DFT-HSE06 predicts that tetragonal Ag2La in I4/mmm (remark: without LO-TO splitting) has a highest optical phonon frequency at Γ of 134 cm^-1.
DFT-HSE06 predicts that cubic IrMoTaV in F-43m (remark: without LO-TO splitting) has a highest optical phonon frequency at Γ of 235 cm^-1.
DFT-PBEsol predicts that tetragonal FMg2N in I41/amd (P = 5 GPa) (remark: without LO-TO splitting) has a highest optical phonon frequency at Γ of 603 cm^-1.
DFT-HSE06 predicts that Sr3Mg2Cu2As4 in P-3m1 (remark: without LO-TO splitting) has a highest optical phonon frequency at Γ of 289 cm^-1.
PBEsol+D3(BJ) gives rhombohedral AuLaO2 in R-3m (remark: without LO-TO splitting) a highest optical phonon frequency at Γ of 654 cm^-1.
PET-MAD-S 1.6 (machine-learned potential) predicts that monoclinic LiNaSe3Zr in C2/m (under biaxial strain of +1.6% in the (001) plane, other dimensions fixed) (remark: without LO-TO splitting) has a highest optical phonon frequency at Γ of 273 cm^-1.
DFT-PBEsol gives NbTiSi4 in C2/m (remark: without LO-TO splitting) a highest optical phonon frequency at Γ of 343 cm^-1.
MACE-MPA-0 (machine-learned potential) predicts that trigonal O6PbRuTe in P312 (P = 10 GPa) (remark: without LO-TO splitting) has a highest optical phonon frequency at Γ of 600 cm^-1.